Simulation summary

HSE predicts that antimony incorporated on the indium sublattice (SbIn) in ordered In0.25Al0.75P in P-43m, cubic (an ordered alloy) has a shortest Sb–P separation, defect charge +2 of 2.50 Å, a displacement of Sb from the lattice site in charge state +2 of 0.01 Å, a shortest Sb–P separation, defect charge +1 of 2.57 Å, a displacement of Sb from the lattice site in charge state +1 of 0.01 Å, a shortest Sb–P separation, defect charge 0 of 2.64 Å and a displacement of Sb from the lattice site in charge state 0 of 0.01 Å.